{"formula": "Zn2SnSe4", "sg": "I-4, tetragonal", "xc": "DD-RSH-CAM", "theoretical smallest direct gap [eV]": 2.053}
{"formula": "WC-type ZrS", "sg": "P-6m2, hexagonal", "case": "under biaxial strain of -1% in the (10-10) plane", "xc": "HSE06", "energy relative to the unstrained cell [meV/atom]": 3.228, "mean in-plane stress, positive in tension [GPa]": -2.985}
{"formula": "ordered Mg0.2Cd0.8O", "sg": "I4/m, tetragonal", "case": "under biaxial strain of +2% in the (100) plane", "xc": "HSE06", "volume [Å³/atom]": 12.6}
{"formula": "Nb2SeS3", "sg": "Cm", "xc": "r2SCAN+D3(BJ)-ATM", "formation energy [eV/atom]": -1.21}